DFT results

Within r2SCAN meta-GGA, the (331) surface of Rh2As in Fm-3m is found to have a surface energy of 1.70 J/m2.

Within PBEsol+DMFT at 600 K with a fixed double counting, Zr2Ru5Si3 in Cmc2_1 is found to have a magnetic ions' share of the states at the poorer edge of the gap by DMFT, taken as 0 if there is no gap or a wide band sets it of 0.00 %.

Ba2NF in R-3m was studied in r2SCANh, where its net moment equals 0.00 μB/atom.

The (101) facet of AgZn2AlS4 in I-42m was studied in r2SCAN meta-GGA, where its surface energy equals 0.57 J/m2.

Within r2SCAN meta-GGA, Mn3Ga2O8 in C2/m is found to have a largest atomic moment of 3.21 μB, a magnetisation of 0.00 T and a lead of parallel spins over the best other order of -39 meV per magnetic atom.

Ba2Ta2O7 in Cmcm was studied in r2SCAN meta-GGA, where its net moment equals 0.00 μB/atom.

Within r2SCAN meta-GGA, the (10-1) facet of BaPd3P2 in C2/m is found to have a surface energy of 0.80 J/m2.

Ti8N5 in P-4m2 was studied in PBEsol+DMFT at 600 K, where its magnetic ions' share of the states at the poorer edge of the gap by DMFT, taken as 0 if there is no gap or a wide band sets it equals 0.00 %.